We ran HSE06 on arsenic vacancy (V_As) in the vicinity of the HfO2/GaAs(110) interface (5.0 Å into the GaAs from interface 1, the upper (110) face of GaAs against HfO2, site bonded to 4 Ga) (remark: one site in one model; a metastable level; this method missed its lab check) and found that its vertical level above valence band of GaAs (charge +3 to +2) is 0.55 eV, its relaxation energy after the vertical transition (charge +3 to +2) is 0.44 eV, its vertical level above valence band of GaAs (charge +2 to +3) is -0.48 eV, its relaxation energy after the vertical transition (charge +2 to +3) is 0.59 eV and its mass-weighted displacement ΔQ between the charge states (+3/+2) is 5.8 amu^½ Å.